Simulation summary

Ag₃Al₅S₉ (No. 5) was studied in r2SCAN+rVV10, where its total magnetic moment per atom equals 0.00 μB/atom.
Within DFT (r2SCAN), Ge₂Ru₃O₁₀ (No. 14) is found to have a maximum local moment m_max of 1.08 Bohr magnetons, a saturation magnetisation μ_0M_s of 0.00 T and a min(E_non-FM) − EFM of -14 meV per magnetic atom.
Within r2SCAN+rVV10, Cs2Zn3Se4 (Ibam) is found to have a bulk modulus K of 30 GPa.
Hf₃InGaB₃ (No. 150) was studied in DFT (r2SCAN), where its calculated energy band gap equals 0.00 eV.
Within the study of adsorption in HSE06+D4 (starting from r2SCAN's structures), nickel stannate (0001) (No. 148) (slab: large) is found to have an adsorption energy E_ads of OH calculated using HSE06 with the D4 dispersion correction of 1.39 eV.
RbSb (No. 19) was studied in hybrid DFT (HSE06), where its calculated energy band gap equals 1.13 eV. As measured, it has a band gap of 0.88 eV.
A neutral rhodium monovacancy (V_Rh) in Gd₂₅Rh₅₃ (No. 187) was studied in DFT (r2SCAN), where its net moment change per monovacancy (ΔM_vac) equals -0.08 Bohr magnetons.
Within the study of a defect (r2SCAN, against HSE06's band edges), an oxygen monovacancy (V_O) in Cs₄Rb₈Cu₁₂SbO₄(AsO₄)₇ (No. 160) is found to have a mid-gap defect formation enthalpy ΔHf(V_O) under extreme oxygen-poor growth conditions of -0.48 eV.
TaMoB₃ (131) (No. 63) was studied in DFT (r2SCAN), where its work function equals 4.54 eV.
Within DFT (r2SCAN), a neutral zinc monovacancy (V_Zn) in Ir₂Zn₂B (No. 71) (Zn-rich) is found to have an E_f of 1.40 eV.
Within hybrid DFT (HSE06), CsAlMo2O8 (P-3m1) is found to have a calculated direct band gap of 5.43 eV.
ordered SiTe₀.₂₅Se₁.₇₅ (No. 3) was studied in DFT (r2SCAN), where its bulk modulus K equals 23 GPa.
Within hybrid DFT (HSE06), BiMg₂FeO₆ (No. 146) is found to have a calculated direct band gap of 2.78 eV, a mass per unit volume of 6.17 g/cm3 and an energy relative to competing phases of 44 meV per atom.
Within DFT (r2SCAN), AgCu₂O₄ (No. 4) is found to have a maximum local moment m_max of 0.44 Bohr magnetons, a saturation magnetisation μ_0M_s of 0.00 T, an absolute DOS spin polarization at EF of 0.00 % and a min(E_non-FM) − EFM of -13 meV per magnetic atom.
Hf₂Sb (114) (No. 139) was studied in DFT (PBEsol) (remark: perhaps lowered by a distortion), where its γ_surf equals 1.36 J/m^2.
beryllium polonide (No. 186) was studied in hybrid DFT (HSE06), where its calculated energy band gap equals 2.38 eV.
Cd₂AlSbO₆ (No. 14) was studied in the study of doping limits (r2SCAN, against HSE06's band edges), where its p-type Fermi-level pinning energy above the valence-band maximum equals 1.56 eV and its n-type doping limit below the CBM equals -0.06 eV.
A hydrogen interstitial defect (Hᵢ) in PbThI₆ (No. 163) was studied in r2SCAN+rVV10, against HSE06's band edges, where its donor level below the CBM equals 2.24 eV, its acceptor transition level relative to the valence band maximum equals 1.63 eV and its deepest defect level measured from the nearest band edge equals 1.63 eV.
Rb₂Sc₆S₉ (No. 162) was studied in DFT (r2SCAN), where its rigidity modulus equals 24 GPa and its Young's modulus of elasticity equals 59 GPa.
Ti₄Hg₄C₃ (No. 164) was studied in DFT (r2SCAN), where its calculated energy band gap equals 0.00 eV.
Within DFT (r2SCAN), Sc₂Fe₂RuAl (No. 12) is found to have a bulk modulus K of 121 GPa.
MgHfZr₄N₆ (No. 12) was studied in DFT (r2SCAN), where its total magnetic moment per atom equals 0.00 μB/atom.
Ba40RuBi16O15 (I4mm) was studied in r2SCAN+rVV10, where its mass per unit volume equals 6.24 g/cm3, its energy relative to competing phases equals 81 meV per atom and its cohesion energy equals 4.30 eV/atom.
Within r2SCAN+rVV10, CuGaSiTe₄ (No. 82) is found to have a volume per atom of 28.4 Å³/atom.